LaRhO3 (No. 62) by r2SCAN meta-GGA -> density 7.68 g/cc, cohesive energy 5.96 eV per atom; vs experimental value: density 7.866 g/cm³ (perovskite, from unit-cell volume)
YZrGe (No. 129) by r2SCAN+rVV10 -> density 6.09 g/cc, E_hull (compound itself excluded from the hull) 13 meV per atom, cohesive energy 5.62 eV per atom, DOS at EF 0.68 per eV per atom
Cd7SnSi8P16 (I-4), no spin by r2SCANh -> density 3.95 g/cc
CuGa3As2Te2 (No. 115) by r2SCAN meta-GGA -> density 5.64 g/cc, E_hull (compound itself excluded from the hull) 16 meV per atom, cohesive energy 3.22 eV per atom